DFT results

formula  system  functional  remark  ΔE_seg referenced to the film's central layers (negative if exothermic) [eV per La]
free-standing HfO2 slab (parent phase: polar orthorhombic Pca21, orientation: (111), cation layers: 6)  polar axis c, with 1 × (OH⁻ added on the positive face and H⁺ added on the negative face), doped with 1 La for Hf and 1 interstitial H per 45 Å² cell, dopants in the outermost cation layer at the polarization's positive face  r2SCAN on r2SCAN+rVV10 geometries  the same calculation in r2SCAN+rVV10 missed its lab check; includes a lasting rearrangement of the host  -2.831